Calculations on the reaction H2O2* → 2 OH* on Rh(111) precovered with 1.3 hfac per nm² (1.57 nm² cell, hfac: hexafluoroacetylacetonate) with r2SCAN+rVV10//rev-vdW-DF2 (remark: the same calculation in rev-vdW-DF2 missed its lab check on clean surfaces' barriers; any barrier to entering the layer is left out; the saddle is mainly another motion than the bond's breaking; the slab's lower magnetic state isn't used) yield an apparent activation energy relative to the gas-phase reactant of -1.20 eV.

Calculations on WO2Cl2* → WO2Cl* + Cl* on tetragonal WSi2(112), Si-terminated, 4.8 CH3 nm⁻² precoverage (1.24 nm² cell) with optB88-vdW//rev-vdW-DF2 (remark: the same calculation in rev-vdW-DF2 missed its lab check on clean surfaces' barriers; the barrier may be far too high, as the path may not begin at the reactant's lowest pose; the saddle has no imaginary mode on a rigid slab; the surface itself rearranges; the layer rearranges into a higher form than its reference, and a lower one may exist) yield an apparent activation energy relative to the gas-phase reactant of -0.21 eV and a change in apparent activation energy relative to the clean surface, both measured from the gas phase of 2.03 eV.

Calculations on Ti–CH3CH(CH3)O bond scission in surface-bound Ti(CH3CH(CH3)O)4, yielding Ti(CH3CH(CH3)O)3* and CH3CH(CH3)O*, on the Si-terminated (111) facet of C54-phase TiSi2 with 4.4 coadsorbed I atoms per nm² (1.82 nm² cell) with RPBE//rev-vdW-DF2 (remark: the surface itself rearranges; the layer rearranges into a higher form than its reference, and a lower one may exist; any barrier to entering the layer is left out; only an estimate, as no saddle converged) yield an apparent activation energy relative to the gas-phase reactant of 3.44 eV.

With optB88-vdW//rev-vdW-DF2, we obtain for the reaction MoCp(CO)2(NO)* → Mo(cyclo[CCHCHCHCH])(CO)2(NO)* + H* on Mo(110) precovered with 9.1 CO per nm² (1.75 nm² cell) (remark: the same calculation in rev-vdW-DF2 missed its lab check on clean surfaces' barriers; the barrier may be too high, as the path starts above the reactants' lowest state; the layer rearranges into a higher form than its reference, and a lower one may exist; any barrier to entering the layer is left out) an apparent activation energy relative to the gas-phase reactant of -2.02 eV.

Calculations on the reaction Ru(PhEt)(chd)* → Ru(cyclo[C(CH2CH2)CHCHCHCHCH])(chd)* + H* on Ru(10-15) precovered with 1.2 PhEt per nm² (1.69 nm² cell, PhEt: ethylbenzene, chd: 1,3-cyclohexadiene) with RPBE//rev-vdW-DF2 yield an apparent activation energy relative to the gas-phase reactant of -0.36 eV and a change in apparent activation energy relative to the clean surface, both measured from the gas phase of 1.44 eV.

With RPBE//rev-vdW-DF2, we obtain for the elementary step Al(CH3)3* → Al(CH3)2* + CH3* on IrAl(110) (Al/Ir termination) precovered with 9.8 F per nm² (1.02 nm² cell) (remark: the layer has a lower arrangement that the search missed; the surface itself rearranges; the layer rearranges into a higher form than its reference, and a lower one may exist; the search may have missed a lower arrangement of the layer; may include a further rebuilding of the surface; an earlier saddle may be higher) an apparent activation energy relative to the gas-phase reactant of -0.77 eV.

With optB88-vdW//rev-vdW-DF2, we obtain for the reaction Ir(CH2CHCH2)(CO)3* → Ir(CO)3* + CH2CHCH2* on Ir(211) precovered with 7.7 O per nm² (1.82 nm² cell) (remark: the same calculation in rev-vdW-DF2 missed its lab check on clean surfaces' barriers; the barrier may be too high, as the path starts above the reactants' lowest state; a lower path may have been missed) an apparent activation energy relative to the gas-phase reactant of -1.09 eV.

Calculations on the surface reaction SiHI3(a) → SiHI2(a) + I(a) on the Si termination of HfSi(210) (unit cell axes b < c < a) with r2SCAN+rVV10//rev-vdW-DF2 (remark: the same calculation in rev-vdW-DF2 missed its lab check; it probably has a faster way to split; further bonds break past the saddle) yield an apparent activation energy relative to the gas-phase reactant of -2.43 eV.